First-principles data

Ru (P6_3/mmc, No. 194), vacancy-trapped boron, B adjacent to 8 Ru
functional: RPBE on rescaled r2SCAN geometries
remark: not checked against measurements
binding energy Eb between the vacancy and the B interstitial (zero-point vibrations omitted, positive if binding is favourable): 1.58 eV
energy released when the vacancy captures an interstitial B atom (positive if exothermic, with r²SCAN zero-point correction): 1.66 eV

CuAl2 (I4/mcm, No. 140), V_Al–B complex, B coordinated by 4 Al and 4 Cu
functional: r2SCAN
remark: not checked against measurements
binding energy Eb between the vacancy and the B interstitial (zero-point vibrations omitted, positive if binding is favourable): 0.55 eV
interstitial B–vacancy binding energy including zero-point energy (positive = attractive): 0.57 eV

Al3Sc (Pm-3m), B trapped at a vacancy of Al, B next to 4 Al and 4 Sc
functional: r2SCAN
remark: not checked against measurements
binding energy Eb between the vacancy and the B interstitial (zero-point vibrations omitted, positive if binding is favourable): 0.78 eV
interstitial B–vacancy binding energy including zero-point energy (positive = attractive): 0.85 eV

NiAl (Pm-3m, No. 221), V_Al–B complex, B coordinated by 8 Ni and 6 Al
functional: r2SCAN
remark: not checked against measurements; the lone vacancy reconstructs, with one Ni atom moved from its own site to a site of Al
binding energy Eb between the vacancy and the B interstitial (zero-point vibrations omitted, positive if binding is favourable): 2.91 eV
interstitial B–vacancy binding energy including zero-point energy (positive = attractive): 2.99 eV

Ni3Si (Pm-3m, No. 221), V_Ni–B complex, B coordinated by 8 Ni and 4 Si
functional: PBEsol on rescaled r2SCAN geometries
remark: not checked against measurements
binding energy Eb between the vacancy and the B interstitial (zero-point vibrations omitted, positive if binding is favourable): 1.54 eV
energy released when the vacancy captures an interstitial B atom (positive if exothermic, with r²SCAN zero-point correction): 1.64 eV

Ti2AlC (P6_3/mmc, No. 194), V_Al–B complex, B coordinated by 4 Al and 4 Ti
functional: RPBE on rescaled r2SCAN geometries
remark: not checked against measurements
binding energy Eb between the vacancy and the B interstitial (zero-point vibrations omitted, positive if binding is favourable): 0.79 eV
energy released when the vacancy captures an interstitial B atom (positive if exothermic, with r²SCAN zero-point correction): 0.82 eV

RhSi (Pnma, No. 62), V_Rh–B complex, B coordinated by 3 Si and 2 Rh
functional: RPBE on rescaled r2SCAN geometries
remark: not checked against measurements
binding energy Eb between the vacancy and the B interstitial (zero-point vibrations omitted, positive if binding is favourable): 0.53 eV
energy released when the vacancy captures an interstitial B atom (positive if exothermic, with r²SCAN zero-point correction): 0.53 eV